r2SCAN+SOC gives the neutral point defect Sb_Pt (6-fold site) in CaPt7Sb2P2 (I4/mmm) (24-atom cell) (remark: doubtful: the average over energy may be far from the value at the Fermi level itself, and can even change the other way) a density of electronic states g(E) within roughly 0.4 eV on either side of the Fermi level of 0.351 states/eV per atom.
optB88-vdW predicts that a neutral Te-on-Se antisite (site 2 of 4) in TaMo3Se4Te4 (P1) (24-atom cell) has a density of electronic states g(E) within roughly 0.4 eV on either side of the Fermi level of 0.308 states/eV per atom.
hybrid DFT (HSE06) gives TaIr17Al54 (R3m) a density of electronic states g(E) within roughly 0.4 eV on either side of the Fermi level of 0.134 states/eV per atom.
DFT-PBEsol predicts that the neutral point defect Al_i in ordered La7In0.5Al0.5 (P4/mmm) (32-atom cell) has a density of electronic states g(E) within roughly 0.4 eV on either side of the Fermi level of 1.310 states/eV per atom.
DFT (LDA) gives a neutral O interstitial in Y6In2O (Fm-3m) (36-atom cell) a density of electronic states g(E) within roughly 0.4 eV on either side of the Fermi level of 0.813 states/eV per atom.
DFT-PBEsol gives the neutral point defect Ta_Nb (site 2 of 2) in VTaNbC3 (P3m1) (48-atom cell) a density of electronic states g(E) within roughly 0.4 eV on either side of the Fermi level of 0.411 states/eV per atom.
AM05 gives Sc2SeS (R3m) (remark: doubtful: the average over energy may be far from the value at the Fermi level itself, and can even change the other way) a density of electronic states g(E) within roughly 0.4 eV on either side of the Fermi level of 0.356 states/eV per atom.
rev-vdW-DF2 predicts that CrSb3S8 (R-3m) has a density of electronic states g(E) within roughly 0.4 eV on either side of the Fermi level of 0.303 states/eV per atom, a near-EF spin polarization of -9.23 % and a max. atomic spin moment ms of 2.274 Bohr magnetons.
r2SCAN+SOC predicts that SrHf3N4 (P63/mmc) has a density of electronic states g(E) within roughly 0.4 eV on either side of the Fermi level of 0.240 states/eV per atom.
DFT (LDA) gives Al3NiTe4Br4 (P1) a density of electronic states g(E) within roughly 0.4 eV on either side of the Fermi level of 0.269 states/eV per atom, a near-EF spin polarization of -4.55 % and a max. atomic spin moment ms of 0.507 Bohr magnetons.
DFT (r2SCAN) gives the neutral point defect H_i in PtAgF6 (R-3) (32-atom cell) a density of electronic states g(E) within roughly 0.4 eV on either side of the Fermi level of 0.594 states/eV per atom.
DFT-PBEsol predicts that NbNiB (P-62m) (remark: doubtful: the average over energy may be far from the value at the Fermi level itself, and can even change the other way) has a density of electronic states g(E) within roughly 0.4 eV on either side of the Fermi level of 0.583 states/eV per atom.
rev-vdW-DF2 predicts that the neutral point defect V_Se (site 1 of 2) in Hf3Se2Te4 (P3m1) (36-atom cell) (remark: doubtful) has a density of electronic states g(E) within roughly 0.4 eV on either side of the Fermi level of 0.346 states/eV per atom.
hybrid DFT (HSE06) gives Cd substituting for Zn in Ir3ZnGa2 (P4/mmm) (1 in 4) a density of electronic states g(E) within roughly 0.4 eV on either side of the Fermi level of 0.160 states/eV per atom.
DFT (LDA) gives the point defect P_O in Ba2PtInO6 (Fm-3m) (1 in 24) a density of electronic states g(E) within roughly 0.4 eV on either side of the Fermi level of 0.518 states/eV per atom.
DFT (LDA) gives LaCuO3 (R-3c) a density of electronic states g(E) within roughly 0.4 eV on either side of the Fermi level of 0.262 states/eV per atom.